| Compound | Symmetry | System | observed | Theory | Remark | Result |
|---|---|---|---|---|---|---|
| RbAgSe | I4/mmm, tetragonal | - | - | SevenNet-0+D3(BJ) (machine-learned potential) | - | formation energy from the elements -0.63 eV per atom |
| YCrO3 | R-3c | -1.5% biaxial strain in the (0001) plane | unstrained YCrO3 (Pnma): ordered moment 2.96 μB (for Cr, 4.2 K) | DFT-r2SCAN | - | largest on-site spin moment 2.745 μ_B |
| wurtzite InN | P6_3mc, hexagonal | P = 3 GPa | InN (P63mc) at ambient pressure: band gap 0.7 eV (approximate) | DFT-HSE06 | - | calculated Eg (direct) 0.819 eV |
| SiGe5 | I-4m2, tetragonal | - | - | GFN1-xTB (tight binding) | - | mean atomic volume 23.9 Å3/atom |
| BeSnCTe | I2_12_12_1, orthorhombic | P = 3 GPa | - | DFT-r2SCAN | - | mean atomic volume 18.7 Å3/atom |
| beta-WB | Cmcm, orthorhombic | - | density 16 g/cm³ (β), a = 3.19 Å (oC8, on the paper's own axes) | DFT-r2SCAN | - | ρ_calc 15.58 g cm⁻³; average nearest-neighbor distance 2.094 Å; length of lattice vector a 3.164 Å; b lattice parameter 8.465 Å; unit cell dimension c 3.099 Å; average nearest-neighbor distance at the 7-coordinate W site 2.356 Å |
| Ca2H3PO6 | P-62m, hexagonal | - | - | DFT-r2SCAN | - | relative permittivity εr (electronic contribution, averaged over directions) 2.982; orientationally averaged refractive index in the long-wavelength limit 1.727 |
| RbLiSO | P3m1, trigonal | - | - | SevenNet-0 (machine-learned potential) | - | mean atomic volume 24.6 Å3/atom |
| In6Ga2Te7S | Amm2, orthorhombic | - | - | PET-OMat-S (machine-learned potential) | without LO-TO splitting | maximum zone-center phonon frequency (no LO-TO splitting) 277 cm-1 |
| CsB2C6 | Amm2, orthorhombic | -1.6% axial strain in the [010] direction | - | DFT-PBE | - | mean atomic volume 15.5 Å3/atom |
| CaTi2Cr2O9 | Pmmn, orthorhombic | - | - | PBE+U | - | formation energy from the elements -2.82 eV per atom |
| Sr2TiRuO6 | I4/m, tetragonal | - | - | AM05 | - | magnetic moment per atom 0.19 Bohr magnetons per atom |
| InAl3O6 | R3, rhombohedral | biaxial ε∥ = -1%, (0001) plane | - | DFT-PBEsol | - | out-of-plane strain normal to (0001) 0.638 % |
| Ta6NbC7 | Immm, orthorhombic | - | - | DFT-r2SCAN | - | length of lattice vector a 3.154 Å; b lattice parameter 4.469 Å; unit cell dimension c 22.10 Å; ρ_calc 13.46 g cm⁻³; average nearest-neighbor distance 2.226 Å; minimum distance from C to its nearest neighbors 2.218 Å |
| rutile-type CrO2 | - | biaxial ε∥ = -1.6%, (110) plane | - | DFT-PBEsol | - | out-of-plane strain normal to (110) 0.698 % |
| Cs2YAuCl6 | Fm-3m, cubic | - | - | SevenNet-0 (machine-learned potential) | - | mean atomic volume 32.1 Å3/atom |